According to r2SCAN+rVV10, the reaction O-H* + O-Ti(NMe2)3* → (O)2Ti(NMe2)2* + HNMe2 (later ligand exchange; following O-H* + Ti(NMe2)4 → O-Ti(NMe2)3* + HNMe2; the grafted Ti is bonded to one O of the surface) on Si(100)-(2×1):OH,H (1 OH + 1 H per dimer, all OH on one side of the row) (simulation box cross-sectional area: 1.18 nm2) (remark: this method missed its lab check on barriers; may be largely strain; the saddle covers only part of the step) has an activation energy Ea of 0.26 eV, a reverse activation barrier Ea,r with respect to the adsorbed products of 0.76 eV and an effective barrier with desorption included (largest climb from any state to a later one along the reaction path) of 0.50 eV. At the DFT-HSE06 level, Ga_Si near the interface of the SiO2-capped polar faces of Al0.25Ga0.75N (1.2 Å into the amorphous SiO2 from interface 2, the N face, (000-1), of Al0.25Ga0.75N against SiO2, at a site bonded to 1 N + 3 O, Fermi level at the VBM of Al0.25Ga0.75N, against α-Ga and Si) (remark: one site in one model; a hybrid's energy for a metal is a doubtful reference; not checked against measurements) shows an E^f (q = 0) of 4.10 eV and an E^f (q = -1) of 4.82 eV. According to PBEsol on HSE06 geometries, the complex formed by Ga on the Zr site and a missing O atom (GaZr–VO) in monoclinic zirconium oxide in #14 (charge -2, spin 1/2, on the O site with 3 Zr at a mean 2.09 Å, about C1 symmetry, nucleus: Zr with 7 O at 2.09 to 2.27 Å, 3.36 Å from the atom with the most spin) (remark: hardly checked against measurements for such a metal; the orbital term is left out, and may be large; the isotropic part lacks core polarization) has an anisotropic component (A∥ − A_iso)/2 of the ⁹¹Zr hyperfine tensor of -3.74 MHz. According to r2SCAN + T-matrix and Boltzmann transport, W in an interstitial position (W_i) in cubic BN (boron nitride) in #216 (electrically neutral, 1x10^20 defects/cc) (remark: this method missed its lab check) has a lattice thermal conductivity at 300 K with defect scattering from force-constant changes only (defect mass neglected) of 214 W m-1 K-1. According to RPBE//rev-vdW-DF2, the reaction RuH2(PF3)4* + H* → RuH(PF3)4* + H2* on Al-terminated RuAl(100) precovered with 13.6 H per nm² (1.61 nm² cell) (remark: an adsorbed state may be short-lived; it may split as it lands) has a reaction barrier referenced to the separately adsorbed reactants of 0.42 eV. At the r2SCAN+rVV10//rev-vdW-DF2 level, the loss of one Cl atom from adsorbed MoCl5 to the Mo(321) surface, leaving MoCl4* and Cl*, at a hydrogen precoverage of 10.8 atoms per nm² (slab area 1.11 × 10⁻¹⁴ cm² per cell) (remark: the same calculation in rev-vdW-DF2 missed its lab check on clean surfaces' barriers; it may split as it lands; the saddle has no imaginary mode on a rigid slab; the layer rearranges into a higher form than its reference, and a lower one may exist; further bonds break past the saddle) shows a transition-state energy relative to the adsorbed reactant of 0.26 eV. At the LAK on r2SCAN geometries level, a Ga atom (bonded to 4 O; 3.85 Å from the defect) at an O vacancy holding one H (charge -1; as H on metal; the missing O was bonded to 1 In and 2 Ga; nearest metals In at 1.9 Å, Ga at 2.0 Å, Ga at 2.8 Å, Ga at 3.5 Å and Ga at 3.6 Å) in amorphous In-Ga oxide (In:Ga = 1:5) (remark: such values missed their lab check; a learned potential made the glass; it may ionize in a larger cell; metals trap two of the electrons, and in HSE06 such forms are almost never as stable as charge +1) shows a ⁷¹Ga quadrupolar coupling constant C_Q of -11.8 MHz. According to LAK with a full core hole on r2SCAN geometries, an O atom (neighbours In at 2.04 Å (which has 4 O), In at 2.16 Å (5 O), In at 2.17 Å (6 O)) in amorphous In-Ga-Zn-O (In:Ga:Zn = 2:1:1) (quenched structure 7, no defects, broadening of 1 eV, energy axis shifted so the ZnO peak matches experiment) (remark: such values missed their lab check; a learned potential made the glass) has an oxygen K-edge XAS onset (0.25 Mb cross-section threshold) of 530.80 eV, an O K-edge absorption centroid position in the 528–548 eV window of 538.09 eV, a X-ray absorption peak energy Ep (O K edge, 1st of 4 peaks) of 533.7 eV, an E_peak (O K-edge XAS, 2nd of 4 peaks) of 536.5 eV, a photon energy at the 3rd of 4 O K-edge absorption maxima of 539.7 eV and a location of the 4th of 4 maxima in the O K-edge absorption cross-section of 544.7 eV. At the transition-state theory on HSE06-D3(BJ)//r2SCAN+rVV10 level, the reaction NH3(g) + CH3* → NH2* + CH4(g) (exchange with a surface group; the molecule's H atom bonds to the surface group's C atom, and the rest of the molecule stays on the surface) at a surface Ga atom on otherwise H-covered GaN(0001), strained by +3.0% in its plane (H on three top atoms in four, a neighbouring Ga bears H, 1.11 nm² cell) (remark: not checked against measurements) shows a log10(rate/s⁻¹) per free site from the gas at 1 Torr, 700 °C of 3.8, a log10(rate/s⁻¹) per free site from the gas at 1 Torr, 900 °C of 3.6, a log10(rate/s⁻¹) per free site from the gas at 1 Torr, 1100 °C of 3.4, a log k (base 10, s⁻¹) referenced to the adsorbed state, T = 700 °C of 5.5, a log k (base 10, s⁻¹) referenced to the adsorbed state, T = 900 °C of 6.8 and a log k (base 10, s⁻¹) referenced to the adsorbed state, T = 1100 °C of 7.7. At the DFT-HSE06 level, Nb on Sn's site next to Zn on Sn's site in rutile SnO2 in P42/mnm (charge +1, spin 1, about C1 symmetry, nucleus: Sn with 6 O at 2.02 to 2.21 Å, 3.69 Å from the atom with the most spin) shows a local spin population from Voronoi analysis of -0.007 electrons, an integrated s spin density inside the atomic PAW sphere of -0.003 electrons, an atomic p spin population ρp (PAW sphere) of -0.006 electrons, a d-projected spin magnetization within the atom's PAW sphere of -0.003 electrons and a Nf↑ − Nf↓ in the atom's PAW sphere of 0.001 electrons. According to HSE06-D3(BJ)//r2SCAN+rVV10, the reaction O-H* + MoOCl4 → O-MoOCl3* + HCl (first ligand exchange) on hydroxylated (0001) surface of α-Al2O3 with a bridging OH density of 15.3 nm⁻² (slab model with a 1.37 nm² lateral cell) (remark: r2SCAN+rVV10 missed its lab check on barriers; a lower path may exist; the path ends above the lowest product, and the step's own rise may be far lower) has an overall reaction barrier, maximum energy rise from any state to a subsequent state, including product desorption of 0.85 eV. At the PBEsol ΔSCF on r2SCAN geometries level, the complex formed by As on the Ga site and Sn on the Ga site (AsGa–SnGa) in zinc-blende gallium(III) arsenide (charge +1, atom: Sn with 4 As at 2.57 to 2.61 Å, part of the defect) (remark: such values missed their lab check, which had only other elements; one k-point can split like atoms by about 0.3 eV) shows a ΔEB(Sn 3d) relative to Sn_Ga (q = +1) of -0.19 eV. According to r2SCAN-D4//ωB97X-D3(BJ), the gas-phase reaction of Nb((CH3)3CN)(N(CH3)2)3 with N2H4 to form the addition product Nb((CH3)3CNH)(N(CH3)2)3(NH2NH) (remark: not checked against measurements) has an enthalpy of activation at 298 K (singlet pathway, from separated reactants) of 52.8 kJ/mol. According to HSE06 on r2SCAN+rVV10 geometries, Si-substituted Hf0.75Zr0.25O2 (monoclinic, P21/c) with a Si cation fraction of 6.25% (fully relaxed, single Hf23Zr7Si2O64 SQS) (remark: not checked against measurements) has a total energy difference with respect to the polar Pca2_1 polymorph of -66.2 meV per formula unit. At the r2SCAN+rVV10 level, barium and tantalum co-doped tetragonal-phase Hf0.5Zr0.5O2 (P42/nmc), at 3.12% and 6.25% of cation sites, respectively (fully relaxed, single Zr15Hf14Ta2BaO64 SQS) (remark: the tetragonal cell is distorted, and is tetragonal only on average) shows an average transverse effective charge Z*T of Ta of 6.15 e, an average transverse effective charge Z*T of Hf of 5.28 e, an average transverse effective charge Z*T of Zr of 5.38 e, an average transverse effective charge Z*T of Ba of 2.87 e and an average transverse effective charge Z*T of O of -2.65 e. According to DFT-r2SCAN, B diffusion along the coincidence interface of W(001) with TiN(001) (lattices matched 8:9 by surface cells, in-plane rotation 45°, TiN lattice strained to fit by -0.2% and -0.2%) (remark: this method missed its lab check; an idealized interface) has a segregation energy relative to the most stable site in bulk W (negative = favourable) of -4.18 eV. At the LAK on r2SCAN geometries level, an O atom (bonded to 2 In and 1 Ga at 1.91 to 2.05 Å) in a-In-Ga-O (cation ratio In:Ga = 1:2) (undefected host, quenched structure no. 3) (remark: such values missed their lab check; a learned potential made the glass) shows a C_Q (e²qQ/h) of ¹⁷O of 4.79 MHz. At the r2SCAN-D4/SMD//B3LYP-D4 level, HF2⁻ attack on a SiF3-OSi(OH)3 cluster representing SiO2 with Si–O bond rupture in aqueous medium (1 explicit waters beyond the reactants, c(etchant) = 1 mol/L, associative) (remark: this method missed its lab check; the change with temperature is unreliable; with so few waters the barrier may be far off) shows a lg(k/s⁻¹) per bond from Eyring theory at 80 °C and c(etchant) = 1 mol/L of 7.6. At the PBEsol ΔSCF on r2SCAN+rVV10 geometries level, a surface Hf atom (bonded to 5 O, and to F of the adsorbate; 1.0 Å below the adsorbate-free surface's top heavy atom) beside the adsorbed product of the step WF5* → WF4* + F* (earlier: WF6 dissociates at its bond to F) on bare monoclinic HfO2(-111) (coverage 0.76 per nm²) (remark: its lab check passed, but had no case like this; the product may have lower forms; less sure for a transition metal in a compound) shows an EB(Hf 4f7/2) − EB(substrate Hf 4f7/2) of 0.44 eV. According to r2SCAN with semicore states, an In atom (bonded to 5 O at 2.08 to 2.22 Å) in amorphous In-Ga-Zn-O (In:Ga:Zn = 5:1:3) (undefected host, quenched structure no. 6) (remark: such values missed their lab check, which had only other elements; a learned potential made the glass) has a ¹¹⁵In C_Q of 121 MHz. At the rev-vdW-DF2//r2SCAN+rVV10 level, the removal of one surface atom as IrI4(g) on I-covered Ir(100) at a coverage of 13.6 I atoms/nm², starting from the clean surface (periodic surface cell, 1.18 nm² in area) (remark: not checked against measurements; a rebuilt layer, which a real surface needn't reach; an upper bound) shows a lowest removal energy found among the sites, with any ligands supplied by the surface of 2.13 eV. According to HSE06 on r2SCAN geometries, an In atom (bonded to 5 O; 3.84 Å from the defect) at interstitial H (charge +1; as a hydroxyl; nearest metals Zn at 2.4 Å, In at 2.5 Å, Zn at 2.5 Å, In at 2.6 Å and Zn at 3.0 Å) in a-In-Zn-O (cation ratio In:Zn = 1:3) (remark: such values missed their lab check, which had only other elements; a learned potential made the glass) has a ¹¹⁵In C_Q of -247 MHz. According to HSE06//r2SCAN+rVV10, the reaction H2S(g) → S(surface) + H2(g) on initially bare Ge(100), with buckled dimers (p(2×2)), after adsorbing 0.8 S per nm² (1.28 nm² cell) (remark: r2SCAN+rVV10 missed its lab check on metals) has a mean energy of reaction for building up this coverage from zero of -0.54 eV. According to HSE06 (relaxed in HSE06), H interstitial defect in a-In-Ga-Sn-Zn-O (In:Ga:Sn:Zn = 2:1:1:2 at.) (number of atoms: 145, sample index: 4, Fermi level: CBM, reference: ½H2) (remark: a learned potential made the glass; not checked against measurements) has a defect formation energy at the lowest-energy site, q = +1 of -1.28 eV, an E_form at the most stable site (q = -1, hydride only for q = -1) of 0.92 eV and a formation energy of the charge -1 defect at its most stable site as an OH group with two electrons trapped alongside of 0.28 eV. At the HSE06 on r2SCAN geometries level, an O atom (bonded to 2 In and 1 Zn; 3.74 Å from the defect) at interstitial H (charge -1; as H on metal; nearest metals Zn at 1.7 Å, In at 2.1 Å, In at 2.2 Å, In at 3.0 Å and In at 3.0 Å) in a-In-Zn-O (cation ratio In:Zn = 2:1) (remark: such values missed their lab check; a learned potential made the glass; usually not the lowest form at this charge) shows a C_Q (e²qQ/h) of ¹⁷O of 3.39 MHz. According to rev-vdW-DF2, solid Mo(iPr-guan)(NtBu)2Cl (molecular crystal, space group C2/c, Z = 4 in the primitive cell, hypothetical structure based on the W analogue) has a density ρ of 1.287 g/cc and a length of the crystallographic unique axis of 9.479 Å. According to RPBE//r2SCAN+rVV10, the reaction Ni(TMEDA)* + 2 F* → Ni vacancy + NiF2(TMEDA)(g) (TMEDA = tetramethylethylenediamine) at a top Ni atom (originally bonded to 5 F) on NiF2 (110) surface (periodic surface cell, 1.20 nm² in area) (remark: not checked against measurements; another spin state is close in energy) has an energy required for desorption of the etch product of 2.06 eV. At the optB88-vdW//rev-vdW-DF2 level, CH3O* → HCHO* + H* on Rh(100) (remark: not checked against measurements) shows a ΔrE for separately adsorbed species of -0.22 eV. At the HSE06 ΔSCF on r2SCAN geometries level, the nearest metal to an H on metal at an O vacancy holding one H (charge -1; with two electrons trapped on metals) in low-density non-crystalline InGaZnO4 (mass density 4.75 g/cm³) (remark: not checked against measurements; a learned potential made the glass; without the cell's charged background, about 0.2 eV higher per unit of positive charge; most sites may ionize in a larger cell; some sites include a lasting rearrangement of the glass; most sites are probably less stable than at charge +1) shows a Ga 2p core-level shift (CLS) averaged over 17 Ga sites and referenced to the mean Ga binding energy in the defect-free film of -0.14 eV, a Ga 2p CLS (min. of 17 Ga sites, site BE minus average Ga BE in the defect-free film) of -0.64 eV and a XPS binding-energy shift of Ga 2p from the gallium average in the defect-free film (highest value among 17 sites where the probed atom is Ga) of 0.65 eV. At the HSE06 on r2SCAN geometries level, a Ga atom (bonded to 4 O; to 5 O without the defect; 2.35 Å from the defect) at an O vacancy (charge 0; the missing O was bonded to 2 In and 2 Ga; nearest metals Ga at 1.7 Å, In at 2.3 Å, Ga at 2.4 Å, In at 2.5 Å and Ga at 3.5 Å) in amorphous In-Ga oxide (In:Ga = 3:1) (remark: such values missed their lab check; a learned potential made the glass; the structure isn't a minimum in HSE06; it may ionize in a larger cell) shows a ⁷¹Ga quadrupolar coupling constant C_Q of 16.6 MHz. According to r2SCAN+rVV10, a neutral Sn atom on Ga's site in H/GaN(0001) (three-quarters of the surface atoms H-terminated, A = 1.05 nm² per cell) (remark: this method missed its lab check; the polar slab has an unscreened field; the reference has a trapped carrier, so it depends on that one's depth) has an E_seg from atomic layer 5 to a covered surface-layer site (negative if favourable) of -1.14 eV, an E_seg from atomic layer 5 to a 3-fold surface-layer site (negative if favourable) of -1.73 eV and an E_seg (atomic layer 5 → 3, negative if favorable) of -0.43 eV. According to PBE0-D3(BJ)//ωB97X-D3(BJ), the gas-phase protolysis Pt(CH3)F(CO)2 + HF → PtF2(CO)2 + CH4 (remark: the same calculation in ωB97M-V missed its lab check on transition metals' reaction enthalpies) has an enthalpy change from reactants to products at 298 K of 0.5 kJ/mol.